Simulation summary

A substitutional phosphorus impurity at the oxygen site in monoclinic hafnium oxide (oxygen site having 3 hafnium neighbours, mean distance 2.08 Å, excess of spin-up over spin-down worth 1 μB at charge 0 and 0 μB at charge -1) was studied in HSE (remark: one charge is never the lowest (negative U); such energies were too low in their lab check), where its vertical emission energy if radiative (electron capture at charge 0) equals 1.48 eV and its vertical photoionization energy (electron release from charge -1) equals 3.39 eV.